First-principles data

[r2SCAN+rVV10] Sc-substituted polar orthorhombic ZrO₂ with Sc on 6.25% of cation sites and 1.56% of the O sites vacant to compensate it, (001) film at -3% biaxial strain, one quasi-random Zr30Sc2O63 cell, uniform polarization reversal through the tetragonal structure: V/N_cation at the transition state = 32.49 Å³, calculated bandgap energy (at the transition state) = 4.2 eV
[r2SCAN+rVV10] wurtzite AlN with Mg on 8.33% of the cation sites and Ti on 8.33% of the cation sites, (0001) film at -3% biaxial strain, one quasi-random Al40Mg4Ti4N48 cell: cell volume normalised by the number of cation sites = 20.50 Å³, c/a = 1.665, mean u parameter = 0.3752, average in-plane normal stress, (σ1 + σ2)/2, tension positive = -14.3 GPa
[r2SCAN+rVV10] cubic zinc-blende Al₀.₈₃Sc₀.₁₇N with 2.08% of the cations substituted by Gd, stress-free, one quasi-random Al39Sc8GdN48 cell: cell volume normalised by the number of cation sites = 22.30 Å³
[r2SCAN+rVV10] monoclinic (P21/c) Hf0.5Zr0.5O2 with Si on 6.25% of the cation sites, clamped to the polar phase's (111) plane at +1% biaxial strain, in its own lowest orientation, one quasi-random Hf15Zr15Si2O64 cell (remark: the monoclinic phase is strongly distorted): cell volume normalised by the number of cation sites = 35.19 Å³, average in-plane normal stress, (σ1 + σ2)/2, tension positive = 5.1 GPa
[r2SCAN+rVV10] B3-type Al₀.₇₅Sc₀.₂₅N:Si with cation-site occupancies of 6.25% Si and 2.08% compensating vacancies, stress-free, one quasi-random Al32Sc12Si3N48 cell: cell volume normalised by the number of cation sites = 22.49 Å³
[r2SCAN+rVV10] Ca-substituted polar orthorhombic Hf₀.₅Zr₀.₅O₂ with Ca on 3.12% of cation sites and 1.56% of the O sites vacant to compensate it, (001) film at 0% biaxial strain, one quasi-random Zr16Hf15CaO63 cell, uniform polarization reversal with the polar and spacer layers swapping roles: V/N_cation at the transition state = 33.72 Å³, calculated bandgap energy (at the transition state) = 4.3 eV
[r2SCAN+rVV10] Zn-substituted polar orthorhombic Hf₀.₅Zr₀.₅O₂ with Zn on 3.12% of cation sites and 1.56% of the O sites vacant to compensate it, (111) film at 0% biaxial strain, one quasi-random Zr16Hf15ZnO63 cell: cell volume normalised by the number of cation sites = 33.57 Å³, average polar anion displacement relative to the fluorite structure = 0.271 Å, average in-plane normal stress, (σ1 + σ2)/2, tension positive = 0.5 GPa
[r2SCAN+rVV10] wurtzite ZnO with Cd on 50% of the cation sites, stress-free, one quasi-random Zn24Cd24O48 cell: cell volume normalised by the number of cation sites = 27.35 Å³, c/a = 1.581, mean u parameter = 0.3861
[r2SCAN+rVV10] indium-doped wurtzite Al₀.₆₇Sc₀.₃₃N (8.33% of cation sites), stress-free, one quasi-random Al28Sc16In4N48 cell, lowest unconstrained path found for polarization reversal in 48 formula units: V/N_cation at the transition state = 24.00 Å³, c/a at the transition state = 1.512, calculated bandgap energy (at the transition state) = 3.1 eV
[r2SCAN+rVV10] polar orthorhombic (Pca21) ZrO2 with Ge on 6.25% of the cation sites, with the dopants filling adjacent cation planes in turn, normal to the polar phase's c axis, stress-free, Zr30Ge2O64 cell, uniform polarization reversal through the tetragonal structure: V/N_cation at the transition state = 33.92 Å³, calculated bandgap energy (at the transition state) = 4.5 eV
[r2SCAN+rVV10] Ca-substituted polar orthorhombic ZrO₂ with Ca on 3.12% of cation sites and 1.56% of the O sites vacant to compensate it, (111) film at -3% biaxial strain, one quasi-random Zr31CaO63 cell, lowest unconstrained path found for polarization reversal in 32 formula units: V/N_cation at the transition state = 32.99 Å³, calculated bandgap energy (at the transition state) = 4.0 eV
[r2SCAN+rVV10] polar orthorhombic (Pca21) ZrO₂ with Sn on 25% of the cation sites, stress-free, one quasi-random Zr24Sn8O64 cell, uniform polarization reversal with oxygen crossing the cation planes, through Pbcm: V/N_cation at the transition state = 32.96 Å³, calculated bandgap energy (at the transition state) = 3.6 eV